First-principles data

1. Au1 Cu2 Ni8 (No. 12): PET-OMat-S (machine-learned potential) cell volume per atom 11.6 Å3/atom
2. Cr1 Hf1 N1(100) surface (No. 129), 7.7 Å slab: DFT-PBEsol (remark: doubtful) magnetic moment 0.23 μ_B/atom
3. Ni3Cu3S8 (R-3m), neutral Ni interstitial, 28-atom cell: DFT (r2SCAN) N(E) within ~0.4 eV of E$_F$ 0.645 states/eV per atom
4. I3 Tl1 (No. 62): hybrid DFT (HSE06) theoretical electronic band gap 2.60 eV
5. Co3Cu4 (R3m), (11-20) surface, 5.0 Å film: DFT-PBEsol N(E) within ~0.2 eV of E$_F$ 0.788 states/eV per atom, DOS spin polarization near E$_F$ -51.02 %, largest on-site spin moment 1.839 μ_B
6. La7Bi3N2 (Cmmm): DFT-PBEsol minimum optical phonon frequency ω$_{min}$ at the Γ point (imaginary modes negative) 38.03 1/cm
7. Mn1 O8 Sc2 Te1 (No. 65), Nb at the Te position, 1 of 4 replaced: DFT-PBEsol ΔE$_{sub}$ -4.65 eV
8. Al5 Fe4 Ir1(110) surface (No. 123), 4.1 Å slab: DFT-PBEsol mean nearest-neighbour (NN) spacing 2.499 angstrom, geometric slab thickness excluding atomic radii 2.905 angstrom, shortest interatomic contact 2.466 angstrom